## Ta at the Σ11 (332)[1-10] symmetric tilt grain boundary in bcc Mo, most stable solute configuration, Γ = 1/0.93 atoms/nm²
DFT-r2SCAN results
shortest Ta-Mo distance from the solute: 2.72 Å
Bader charge of the Ta solute: 0.68 e
Voronoi volume of the Ta solute: 18.4 Å³

## titanium(III) nitride (Fm-3m), sodium impurity atoms dissolved, element-rich limits at μ_i = μ_i(pure element) or where a vacancy formation energy reaches zero, other compounds neglected
PBEsol on r2SCAN geometries results
remark: the same calculation in r2SCAN missed its lab check
equilibrium activation energy of diffusion by Ti vacancies, from its most stable site (Ti-rich): 6.49 eV
equilibrium activation energy of diffusion by Ti vacancies, from its most stable site (N-rich): 3.95 eV

## monoclinic HfO2(-111) with hydroxyl coverages of 2.3 OH/nm² (terminal) and 2.3 OH/nm² (bridging), reaction O-H* + HfCp(NMe2)3 → O-Hf(C5H5)(NMe2)2* + HNMe2 (first ligand exchange), periodic surface cell, 1.31 nm²
r2SCAN+rVV10 results
remark: not checked against measurements; other bonds change too
reaction energy (from the separated reactants to the separated products): -2.65 eV
reaction energy (from the separated reactants to the adsorbed products, before desorption): -2.39 eV

## an NbOI2-type monolayer of NbOBr2, at +4% strain along the metal-oxygen chain axis with the other axis held, uniform polarization reversal at fixed lattice, at the transition state
r2SCAN+rVV10 results
remark: not checked against measurements
shortest Nb-O distance (Nb with 6 neighbors): 1.78 Å
longest Nb-O distance (Nb with 6 neighbors): 2.25 Å
shortest Nb-Br distance (Nb with 6 neighbors): 2.58 Å
longest Nb-Br distance (Nb with 6 neighbors): 2.68 Å

## reduced-density amorphous InGaZnO4 (ρ = 5.53 g cm⁻³), O atom (bonded to 3 Ga; 2.64 Å from the defect) at interstitial H (charge +1; as a hydroxyl; nearest metals Ga at 2.4 Å, In at 2.7 Å, Ga at 2.8 Å, Zn at 2.9 Å and Ga at 2.9 Å)
LAK on r2SCAN geometries results
remark: such values missed their lab check; a learned potential made the glass
quadrupole coupling C_Q of ¹⁷O: 4.36 MHz

## aqueous [Cu(H2P2O7)(H2O)5] complex, octahedral, doublet, ligand bound by 1 phosphoryl O, protonated at phosphoryl O ×2; ligand, in any protonation state: pyrophosphate
B3LYP-D4/C-PCM with 12 explicit outer waters results
mean bond length from Cu to the ligand's phosphoryl O: 1.957 Å
mean bond length from Cu to water: 2.190 Å
number of hydrogen bonds donated to the outer waters: 9
number of hydrogen bonds accepted from the outer waters: 6

## one Cl atom replacing one O atom in amorphous In-Ga-Zn oxide (In:Ga:Zn atomic ratio 5:1:6), charge +1, as a chloride ion, with Cl bonded to Ga at 2.28 Å, In at 2.59 Å, In at 2.69 Å
DFT-r2SCAN results
remark: a learned potential made the glass
highest harmonic wavenumber of the defect's atoms, with the host held: 281 cm-1
Bader charge of that Cl: -0.63 e

## CH3NC(CH3)O on Ru(0001)
r2SCAN+rVV10//rev-vdW-DF2 results
remark: the same calculation in rev-vdW-DF2 missed its lab check
formation energy (against CH4(g), NH3(g), H2O(g) and H2(g)): 1.93 eV

## gas-phase dissociative electron attachment e⁻ + BH2(SiMe3) → BH(SiMe3) + H⁻
B2GP-PLYP-D3(BJ)//ωB97X-D3(BJ) results
remark: not checked against measurements
thermochemical threshold energy at 0 K: 3.69 eV

## α-quartz SiO2(10-10) with 7.6 vicinal silanols per nm², band of the O-H stretch of weakly hydrogen-bonded OH bonded to Si (5 modes per cell), supercell cross-section 1.3 nm²
r2SCAN+rVV10 results
mean length of the stretching bonds: 0.971 Å
Cartesian force constant between the bond's two atoms (along the bond): 45.6 eV/Å²
hydrogen-bond length from H to O: 2.20 Å

## an isolated pair of neutral Sn and Ir atoms, lowest electronic state found, spin-unrestricted
scalar-relativistic r2SCAN results
remark: spin-contaminated, so the true ground state's may differ
net number of unpaired spins (0.45 Å apart): 1
net number of unpaired spins (0.5 Å apart): 1

## Cl⁻ + WO2⁺ ion-pair channel of gas-phase WO2Cl under electron impact
ωB97M-V//ωB97X-D3(BJ) results
remark: not checked against measurements
thermochemical threshold energy at 0 K: 10.09 eV

## gas-phase dissociation Ga(EtCp)⁺ → Ga + EtCp⁺
ωB97M-V//ωB97X-D3(BJ) results
remark: not checked against measurements; a ground state's spin is unsure
dissociation energy at 0 K: 3.64 eV

## fluorinated (111) surface of cubic bixbyite In2O3 with 10.1 F atoms per nm²
HSE06 ΔSCF on r2SCAN+rVV10 geometries results
remark: its lab check passed, but had no case like this; one of several forms of this termination; its calibration, in a metal, may not carry over
core-level In 3d5/2 binding energy (interior line, about 5 Å deep, from the vacuum level, calibrated to one measured line): 450.62 eV

## hydrogen-passivated Ge(100)-2×1 surface with one hydrogen atom on each dimer atom, etch step (*Ge)GeF3 + HF(g) → *GeH + GeF4(g) (HF breaking the last Ge-Ge back bond; once the site has reacted with 2 HF), supercell cross-section 1.28 nm²
HSE06-D3(BJ)//r2SCAN+rVV10 results
remark: not checked against measurements; may include the relief of strain in an etched pit
reaction energy (from the separated reactants to the separated products): 0.54 eV
reaction energy (from the separated reactants to the adsorbed products, before desorption): 0.62 eV
desorption energy of the gaseous product: -0.08 eV

## reaction WCl5(g) + 3/2 Si3H8(g) → WSi2(s) + 5/2 SiCl2(g) + 6 H2(g)
rev-vdW-DF2 results
remark: this method missed its lab check, putting depositions too far uphill
electronic reaction energy: -1.39 eV
reaction free energy with each gas at 1 bar (200 °C): -4.93 eV
reaction free energy with each gas at 1 bar (300 °C): -5.58 eV
reaction free energy with each gas at 1 bar (400 °C): -6.25 eV

## LaGa2 (P6/mmm)
DFT-PBEsol results
remark: the lattice has imaginary phonons at 295 K in one or more functionals
lattice constant a: 4.275 Å
lattice constant c: 4.377 Å
lab value: a = 4.33, c = 4.4 Å (C32)

## amorphous Al2O3 film surface with an areal OH density of 7.2/nm², reaction O-[C3H7Cl2Si]* + MoCl5 → O-MoCl4* + [C3H7Cl2Si]Cl at a full inhibitor layer of trichloro(propyl)silane (bound by Si(nPr)Cl3 + H* → SiC3H7Cl2* + HCl; 2.7 per nm²), 1.11 nm² slab cell, gas phase at 10 Pa
transition-state theory on rev-vdW-DF2//r2SCAN+rVV10 results
remark: not checked against measurements; one patch of a glass that a learned potential made; the slab has a lower form; with estimated vibrations
log10 of the rate constant of the reaction from the adsorbed state in s⁻¹ (400 °C): -1.3

## Mn_5 on graphene, lowest-lying isomer found, unreacted with the support
r2SCAN+rVV10 results
remark: this method missed its lab check
binding energy per atom against isolated adatoms (positive if bound): 1.06 eV
energy to detach one atom as an isolated adatom: 1.78 eV
binding energy per atom against free atoms (positive if bound): 1.47 eV
energy to split into adsorbed clusters of 3 and 2 atoms: 2.30 eV

## gas-phase dissociation TeH(NEtMe) → Te(NEtMe) + H
PBE0-D3(BJ)//ωB97X-D3(BJ) results
remark: not checked against measurements
bond dissociation energy at 0 K: 2.42 eV

## amorphous In-Ga-Zn oxide (In:Ga:Zn = 1:1:4), O atom (bonded to 1 Ga and 3 Zn at 1.86 to 2.06 Å), defect-free, quenched sample 4
HSE06 on r2SCAN geometries results
remark: such values missed their lab check; a learned potential made the glass
quadrupole coupling C_Q of ¹⁷O: -2.63 MHz

## Al(111) surface carrying 10.9 adsorbed bromine atoms per nm², with no termination before adsorption, 0.83 nm^2 surface supercell
rev-vdW-DF2//r2SCAN+rVV10 results
remark: a rebuilt layer, which a real surface needn't reach; r2SCAN+rVV10 missed its lab check on level shifts
work function: 5.63 eV
change in work function from the unmodified surface: 1.39 eV

## vanadium(IV) carbide (Fm-3m), migration of the hydrogen interstitial, H2 pressure of 1 bar, dilute-solution approximation, neglecting tunneling and compound formation
r2SCAN+rVV10 + harmonic transition-state theory on rescaled r2SCAN geometries and vibrations results
remark: not checked against measurements; run without spin, though r2SCAN would give the crystal moments
log10 of the permeability in atoms/(m s) (100 °C): -7.9
log10 of the permeability in atoms/(m s) (400 °C): 4.4
log10 of the permeability in atoms/(m s) (800 °C): 10.1

## the gas-phase reaction SiCl2(thf) → SiCl2 + THF, thf: tetrahydrofuran
a collision-limit estimate on r2SCAN-D4//PBE0-D3(BJ) results
remark: not checked against measurements
log10 of an upper bound on the high-pressure rate constant in s⁻¹ (200 °C): 9.8
log10 of an upper bound on the high-pressure rate constant in s⁻¹ (300 °C): 11.3
log10 of an upper bound on the high-pressure rate constant in s⁻¹ (400 °C): 12.3

## a free-standing (011) film of 12 cation layers cut from polar orthorhombic (Pca21) ZrO2, polar axis c, 1×2 cell, with 1 × (O²⁻ added on the positive face and O²⁻ taken off on the negative face) per 76 Å² cell
r2SCAN on r2SCAN+rVV10 geometries results
remark: not checked against measurements
surface energy (mean of both faces): 1.6 J/m²
energy relative to the bulk monoclinic (P21/c) phase: 356.7 meV per cation
energy of the crystal that it was cut from relative to the bulk monoclinic (P21/c) phase: 50.0 meV per cation
vacuum level at the polarization's positive face minus that at its negative face: -0.09 eV

## a-InGaZnO (In:Ga:Zn = 4:1:1), O atom (bonded to 3 In and 1 Zn; 3.85 Å from the defect) at interstitial H (charge +1; as a hydroxyl; nearest metals Ga at 2.4 Å, In at 2.6 Å, In at 2.6 Å, In at 2.9 Å and Ga at 3.2 Å)
LAK on r2SCAN geometries results
remark: such values missed their lab check; a learned potential made the glass
quadrupole coupling C_Q of ¹⁷O: -4.11 MHz

## a-InGaO (In:Ga = 3:1), O atom (bonded to 3 In and 1 Ga at 1.86 to 2.55 Å), quenched, defect-free, sample ID 1
r2SCAN with semicore states results
remark: such values missed their lab check; a learned potential made the glass
quadrupole coupling C_Q of ¹⁷O: 3.45 MHz

## amorphous Ta2O5 with 4.7 OH per nm², reaction [C6H5N]H* + Hf(NMe2)4 → [C6H5N]Hf(NMe2)3* + HNMe2 (Hf(NMe2)4 = tetrakis(dimethylamido)hafnium) at a full inhibitor layer of aniline (bound by aniline + OH* → C6H6N* + H2O; 3.9 per nm²), less one molecule per cell,, 1.27 nm² cell
HSE06-D3(BJ)//r2SCAN+rVV10 results
remark: not checked against measurements; one patch of a glass that a learned potential made; the slab has a lower form
reaction energy (from the separated reactants to the adsorbed products): -0.52 eV
reaction energy (from the separated reactants to the separated products): -0.26 eV

## gaseous methylaluminium (AlMe), Al atom (bonded to C), free gas-phase molecule
r2SCAN+rVV10 results
bond length Al-C: 1.98 Å

## Ga2O3 in the amorphous state, Ga atom (neighbours O at 1.82, 1.83, 1.89 and 1.93 Å; nearest metal Ga at 3.08 Å; 2.25 Å from the defect) at interstitial H (charge 0; as H on metal; nearest metals Ga at 1.8 Å, Ga at 2.2 Å, Ga at 2.6 Å, Ga at 2.8 Å and Ga at 3.4 Å)
HSE06 on r2SCAN geometries results
remark: a learned potential made the glass; this method's Ga and In couplings were 30 to 70% too small in two measured radicals; the isotropic part lacks core polarization; this form is never the stable one in HSE06
isotropic ⁶⁹Ga hyperfine coupling: -96.0 MHz
principal ⁶⁹Ga hyperfine value (smallest in size): -91.0 MHz
principal ⁶⁹Ga hyperfine value (middle in size): -95.0 MHz
principal ⁶⁹Ga hyperfine value (largest in size): -101 MHz

## bare Pt(111) surface relative to amorphous SiO2 with 4.1 OH nm⁻², initial uptake of HfCl4 after the inhibitor bis(dimethylamino)dimethylsilane (100 Pa; a full layer wherever it stays), partial pressure of the precursor: 10 Pa
transition-state theory on r2SCAN+rVV10 (no better than guessing on published processes) results
remark: this method missed its lab check on sticking probabilities; first steps on ideal surfaces, not a film's selectivity; one patch of a glass that a learned potential made; the slab has a lower form; this approach missed its lab check on selectivity; uptake on Pt(111) may be too high; uptake on SiO2 is rough
log10 of the uptake rate on Pt(111) over that on SiO2 (150 °C): 0.0
log10 of the uptake rate on Pt(111) over that on SiO2 (250 °C): 0.2
log10 of the uptake rate on Pt(111) over that on SiO2 (350 °C): 0.7

## unsupported (101) nanosheet comprising 6 cationic layers of t-HfO2 (P42/nmc), indexed to lattice parameters 3.6, 3.6 and 5.2 Å, clean slab, each 45 Å² surface cell containing 1 O vacancy and 1 Ca on second-cation-layer Hf sites
r2SCAN+rVV10 results
remark: not checked against measurements; the doped film is only metastable
solution energy (taking up rock-salt CaO and giving off monoclinic HfO2): -0.824 eV per Ca
change on doping in the vacuum-level step (face near the dopants minus far face): -0.89 eV